Simulation summary

- orthorhombic Ge2MoSi4W2 [Fmm2], under +3% shear between [001] and [100]: DFT (PBEsol) N(E) within ~0.2 eV of E_F 0.132 states/eV per atom, ΔE vs. the undeformed cell 5.433 meV/atom, σ_shear 4.150 GPa
- tetragonal Br2Cl2CrK2 [I4/mmm]: vdW-DF-cx N(E) within ~0.2 eV of E_F 0.143 states/eV per atom, near-E_F spin polarization 100 %, largest single-site spin moment (m_max) 3.830 μB
- MoCu3S4 [P-43m]: DFT (PBEsol) N(E) within ~0.2 eV of E_F 0.856 states/eV per atom, near-E_F spin polarization 27.12 %, Voigt–Reuss–Hill shear modulus 17.79 GPa, E_VRH 46.36 GPa, elastic modulus C11 61.68 GPa, elastic modulus C12 28.07 GPa
- trigonal CuGeIn2O5 [P3m1], in the Sc2CuGeO5 lattice: rev-vdW-DF2 (remark: doubtful: the cells may be in different spin or electronic states, so their differences needn't come from the stated change) N(E) within ~0.2 eV of E_F 0.430 states/eV per atom
- trigonal In2Sn2Te5 [P-3m1]: DFT-LDA N(E) within ~0.2 eV of E_F 0.273 states/eV per atom
- rhombohedral Al5CoNi [R3m]: r2SCAN meta-GGA N(E) within ~0.2 eV of E_F 0.373 states/eV per atom, near-E_F spin polarization -9.38 %, largest single-site spin moment (m_max) 0.992 μB
- trigonal B4CrTaTi4 [P3m1], in the Ti4TaCrC4 lattice: DFT (PBEsol) N(E) within ~0.2 eV of E_F 0.704 states/eV per atom, near-E_F spin polarization 17.06 %, largest single-site spin moment (m_max) 0.832 μB
- orthorhombic chromium monoboride [Cmcm], under +4.5% shear between [001] and [010]: DFT-LDA N(E) within ~0.2 eV of E_F 0.648 states/eV per atom, ⟨v_F⟩ 3.499 10⁵ m/s, ΔE vs. the undeformed cell 12.46 meV/atom, σ_shear 11.09 GPa
- monoclinic Fe5Pd3Pt2 [P2/m], in the Mn2Fe5Pd3 lattice: r2SCAN meta-GGA N(E) within ~0.2 eV of E_F 0.611 states/eV per atom, near-E_F spin polarization -52.99 %, largest single-site spin moment (m_max) 3.208 μB
- orthorhombic CoGa2Hf [Cmcm], (100) biaxial strain, ε = -1%: r2SCAN+SOC N(E) within ~0.2 eV of E_F 0.431 states/eV per atom
- Hf3InP [Cmcm], +2.4% uniaxial strain along [010], other dimensions held: HISS N(E) within ~0.2 eV of E_F 0.517 states/eV per atom
- tetragonal Ag2BaCuIn [I4mm], +1.5% uniaxial deformation along [001]: BEEF-vdW N(E) within ~0.2 eV of E_F 0.516 states/eV per atom